Computed values

FGT (Fe3GeTe2) (No. 194) was studied in r²SCAN+rVV10, where its formation energy equals -0.08 eV per atom.